Simulation summary

monoclinic NbOBr2I (space group No. 12) was studied in r2SCAN+D3(BJ), where its directional harmonic mean hole mass ⟨1/mh*⟩⁻¹ equals 1.449 m_0.

Within PBEsol, monoclinic MgZnSi2As4 (space group No. 7) is found to have a directional harmonic mean hole mass ⟨1/mh*⟩⁻¹ of 0.227 m_0, a Hill shear modulus of 33.16 GPa, an E_Hill of 85.56 GPa, a highest zone-center phonon frequency of the computed cell of 400.2 1/cm, a formation energy referenced to the Pna21 phases of MgSiAs2 and ZnSiAs2 of 9.603 meV atom⁻¹ and a Poisson's ratio νH in the Hill approximation of 0.290.

CaP2O6 (space group C2/m) was studied in PBEsol, where its directional harmonic mean hole mass ⟨1/mh*⟩⁻¹ equals 2.203 m_0.

Within rev-vdW-DF2, orthorhombic Li2AgAuTiS4 (space group No. 23) is found to have a directional harmonic mean hole mass ⟨1/mh*⟩⁻¹ of 0.706 m_0.

orthorhombic CsAgO2 (space group No. 47) was studied in r2SCAN (remark: doubtful), where its directional harmonic mean hole mass ⟨1/mh*⟩⁻¹ equals 1.949 m_0.

Within r2SCAN, tetragonal Ag4TiS4 (space group No. 121) is found to have a directional harmonic mean hole mass ⟨1/mh*⟩⁻¹ of 0.955 m_0 and a highest zone-center phonon frequency of the computed cell of 393.7 1/cm.

Within PBEsol, trigonal Ba2CaSe3 (space group No. 164) is found to have a directional harmonic mean hole mass ⟨1/mh*⟩⁻¹ of 0.465 m_0, a Hill shear modulus of 24.77 GPa, an E_Hill of 62.45 GPa, an elastic stiffness c11 of 72.46 GPa and an elastic stiffness c12 of 24.63 GPa.

Within LDA, orthorhombic BaCa2O3 (space group No. 71) is found to have a directional harmonic mean hole mass ⟨1/mh*⟩⁻¹ of 0.859 m_0.

Within r2SCAN+D4, rhombohedral KClF2 (space group No. 166) (remark: doubtful) is found to have a directional harmonic mean hole mass ⟨1/mh*⟩⁻¹ of 3.297 m_0.

tetragonal ordered BaS0.25Se0.75 (space group No. 123) was studied in LDA, where its directional harmonic mean hole mass ⟨1/mh*⟩⁻¹ equals 0.467 m_0.

Within HLE17, tetragonal Pb2InTaO6 (lead indium tantalate) (space group No. 123) (remark: doubtful) is found to have a directional harmonic mean hole mass ⟨1/mh*⟩⁻¹ of 0.866 m_0.

trigonal ZrSiC2 (space group No. 156) was studied in AM05, where its directional harmonic mean hole mass ⟨1/mh*⟩⁻¹ equals 0.358 m_0.